DFT results

- BaMn2O(PO4)2 (C2): r²SCAN+U, Reuss's bound at 300 K Reuss bound on the bulk modulus at T = 300 K calculated with r²SCAN+U 55.9 GPa
- Gd1 Mo1 O6 Sr2 (P2₁/c): r²SCAN+U, Reuss's bound at 300 K Reuss bound on the bulk modulus at T = 300 K calculated with r²SCAN+U 137.1 GPa